DFT results

| compound | symmetry | measured | method | remark | magnetic moment [μB/atom] |
|---|---|---|---|---|---|
| alpha-quartz beryllium fluoride | No. 152 | - | r2SCAN0 | - | 0.0 |
| Sr₂Pd₃As₃ | No. 71 | - | DFT-r2SCAN | - | 0.0 |
| Nb2B | I4/m | - | DFT-r2SCAN | - | 0.0 |
| Zn₃In₂F₈ | No. 166 | - | DFT-r2SCAN | - | 0.0 |
| Sr₃GeO | No. 62 | - | HSEsol | - | 0.0 |
| Sr2HoSbO6 | P21/c | - | DFT-r2SCAN | 4f moments left out | 0.0 |
| BaHfN₂ | No. 129 | - | r2SCAN+rVV10 | - | 0.0 |
| Ti3Os2Zn | P-3m1 | - | DFT-r2SCAN | - | 0.0 |
| TbCrGeO5 | Pbam | - | r2SCAN+U | 4f moments left out | 0.0 |
| rubidium manganese bromide | No. 185 | - | r2SCAN+U+rVV10 | - | 0.0 |
| Zr₄AlN₂ | No. 194 | - | DFT-r2SCAN | the magnetic order is undecided | 0.1 |
| Mg₂GeSiAs₄ | No. 82 | - | r2SCAN+rVV10 | - | 0.0 |
| Fe5Co2 | R-3m | - | DFT-r2SCAN | - | 2.5 |
| BaSrLaBiO₆ | No. 2 | - | DFT-HSE06 | - | 0.0 |
| La₉In₃C₂ | No. 123 | - | DFT-r2SCAN | - | 0.0 |
| Ca₂CoO₃ | No. 71 | - | r2SCAN+rVV10 | the magnetic order is undecided | 0.2 |
| PaNi3 | P63/mmc | - | DFT-r2SCAN | - | 0.0 |
| silver gallium telluride | No. 122 | - | HSEsol | - | 0.0 |
| scheelite-type yttrium arsenate | No. 88 | - | r2SCAN+rVV10 | - | 0.0 |
| Ho4Rh7Ge6 | Im-3m | - | DFT-r2SCAN | 4f moments left out | 0.0 |
| InAlSeS₂ | No. 36 | - | r2SCAN+rVV10 | - | 0.0 |
| Ca₂PtIn₈ | No. 123 | - | DFT-r2SCAN | - | 0.0 |
| SrCaZn | No. 129 | - | DFT-r2SCAN | - | 0.0 |
| Fe₄Ni | No. 166 | Fe0.8Ni0.2 (alloy): saturation moment per atom 2.22 μB | DFT-r2SCAN | - | 2.4 |